(111)-oriented tetragonal ZrZn$_2$In surface in P4/mmm by RPBE (remark: on (111), N next to Zr, H to Zn and Zr) → barrier to splitting gaseous NH3 in RPBE 0.30 eV, barrier to splitting adsorbed NH3 in RPBE 1.04 eV, transition-state energy for splitting NH3 in RPBE 0.299 eV
(100)-oriented cubic ZrNi$_4$In surface in F$\bar{4}$3m by RPBE (remark: on (100), with the saddle 0.10 eV below the gas) → barrier to splitting gaseous NH3 in RPBE 0.00 eV